{"formula": "monoclinic ZrO2", "sg": "P21/c", "case": "Nb on Zr's site next to Sr on Zr's site, charge 0, spin 1/2, about C1 symmetry, nucleus: Zr with 7 O at 2.03 to 2.48 Å, 2.04 Å from the atom with the most spin", "xc": "r2SCAN on HSE06 geometries", "remark": "this charge is never the stable one; the isotropic part lacks core polarization; in a test radical the isotropic part was over 25% off the all-electron value", "axial ⁹¹Zr hyperfine coupling b (A∥ = a + 2b) [MHz]": 0.70}